First-principles data

Compound & System & Method & Remark & Result \\
\hline
gaseous InMe2(OPh)⁻ & doublet, anion of: dimethyl(phenoxo)indium & ωB97X-D3(BJ) & - & zero-point energy 4.448 eV \\
gaseous GeBr3I⁻ & doublet, anion of: tribromoiodogermane & ωB97X-D3(BJ) & - & zero-point energy 0.074 eV; lowest harmonic wavenumber 24 cm-1; highest harmonic wavenumber 273 cm-1 \\
gaseous nBuOH⁺ & doublet, rearranged, cation of: 1-butanol & ωB97X-D3(BJ) & - & zero-point energy 3.695 eV \\
gaseous SiCl3 & name: silicon trichloride & ωB97X-D3(BJ) & - & zero-point energy 0.140 eV \\
gaseous C5F10O & name: perfluoro(3-methyl-2-butanone) & ωB97X-D3(BJ) & - & zero-point energy 1.756 eV \\
gaseous Mg(NEtMe)(OH) & name: (ethylmethylamido)(hydroxo)magnesium & ωB97X-D3(BJ) & - & zero-point energy 3.320 eV \\
gaseous Zr(CF3)Cl3 & name: trichloro(trifluoromethyl)zirconium & ωB97X-D3(BJ) & - & zero-point energy 0.452 eV; lowest harmonic wavenumber 38 cm-1; highest harmonic wavenumber 1201 cm-1 \\
gaseous Sn(SH)2⁻ & doublet, anion of: bis(sulfanyl)tin & ωB97X-D3(BJ) & - & zero-point energy 0.470 eV; lowest harmonic wavenumber 99 cm-1; highest harmonic wavenumber 2746 cm-1 \\
gaseous Ti(SH)4⁺ & doublet, cation of: tetrakis(sulfanyl)titanium & ωB97X-D3(BJ) & - & zero-point energy 0.995 eV \\
gaseous GaCl2(NHtBu)⁺ & doublet, cation of: (tert-butylamido)dichlorogallium & ωB97X-D3(BJ) & the ion is at best metastable & zero-point energy 3.817 eV \\
gaseous As(SH)2⁺ & singlet, cation of: bis(sulfanyl)arsenic & ωB97X-D3(BJ) & - & zero-point energy 0.565 eV; lowest harmonic wavenumber 173 cm-1; highest harmonic wavenumber 2716 cm-1 \\
gaseous Ni(PH3)⁺ & doublet, cation of: (phosphine)nickel & ωB97X-D3(BJ) & - & zero-point energy 0.749 eV; lowest harmonic wavenumber 308 cm-1; highest harmonic wavenumber 2551 cm-1 \\
gaseous RhHF2⁻ & doublet, anion of: difluorohydridorhodium & ωB97X-D3(BJ) & - & zero-point energy 0.257 eV \\
gaseous MnMe(CO)2⁺ & sextet, cation of: dicarbonyl(methyl)manganese & ωB97X-D3(BJ) & - & zero-point energy 1.316 eV \\
gaseous WO2⁻ & doublet, anion of: tungsten dioxide & ωB97X-D3(BJ) & - & zero-point energy 0.136 eV \\
gaseous AlCl2(NHtBu) & name: (tert-butylamido)dichloroaluminium & ωB97X-D3(BJ) & - & zero-point energy 3.891 eV \\
gaseous GeH2(OH)2⁺ & doublet, cation of: dihydroxygermane & ωB97X-D3(BJ) & - & zero-point energy 1.180 eV; lowest harmonic wavenumber 309 cm-1; highest harmonic wavenumber 3740 cm-1 \\
gaseous NiO⁻ & quartet, anion of: nickel monoxide & ωB97X-D3(BJ) & a ground state's spin is unsure & zero-point energy 0.052 eV; harmonic wavenumber 842 cm-1 \\
gaseous Ru(allyl)Br(CO)⁻ & doublet, anion of: (allyl)bromo(carbonyl)ruthenium & ωB97X-D3(BJ) & - & zero-point energy 2.148 eV \\
gaseous iPrNH2⁺ & doublet, cation of: isopropylamine & ωB97X-D3(BJ) & - & zero-point energy 3.233 eV \\
gaseous InCl2(OEt)⁻ & doublet, anion of: dichloro(ethoxo)indium & ωB97X-D3(BJ) & - & zero-point energy 1.943 eV \\
gaseous IrFCl2⁻ & doublet, anion of: dichlorofluoroiridium & ωB97X-D3(BJ) & - & zero-point energy 0.104 eV \\
gaseous SeCl4⁻ & doublet, anion of: selenium tetrachloride & ωB97X-D3(BJ) & - & zero-point energy 0.111 eV; lowest harmonic wavenumber 37 cm-1; highest harmonic wavenumber 321 cm-1 \\
gaseous Ta(vinyl)Cl4⁻ & doublet, anion of: tetrachloro(vinyl)tantalum & ωB97X-D3(BJ) & - & zero-point energy 1.251 eV \\
gaseous TeO2Cl⁺ & singlet, rearranged, cation of: chlorodioxotellurium & ωB97X-D3(BJ) & - & zero-point energy 0.184 eV \\
gaseous Si(tBu)F2⁺ & singlet, cation of: (tert-butyl)difluorosilicon & ωB97X-D3(BJ) & - & zero-point energy 3.498 eV \\
gaseous TiCpCl3 & name: trichloro(cyclopentadienyl)titanium & ωB97X-D3(BJ) & - & zero-point energy 2.465 eV \\
gaseous GeCl2(NH3) & name: amminedichlorogermanium & ωB97X-D3(BJ) & - & zero-point energy 1.126 eV; lowest harmonic wavenumber 84 cm-1; highest harmonic wavenumber 3620 cm-1 \\
gaseous Mo(cod)(CO)2⁺ & doublet, cation of: dicarbonyl(1,5-cyclooctadiene)molybdenum & ωB97X-D3(BJ) & - & zero-point energy 5.474 eV \\
gaseous SiOCl(OH)⁻ & doublet, anion of: chloro(hydroxo)oxosilicon & ωB97X-D3(BJ) & - & zero-point energy 0.505 eV; lowest harmonic wavenumber 188 cm-1; highest harmonic wavenumber 3858 cm-1 \\
gaseous MoCl5(NH2) & name: amidopentachloromolybdenum & ωB97X-D3(BJ) & - & zero-point energy 0.931 eV \\
gaseous GaH2(OEt)⁺ & doublet, cation of: ethoxodihydridogallium & ωB97X-D3(BJ) & - & zero-point energy 2.199 eV \\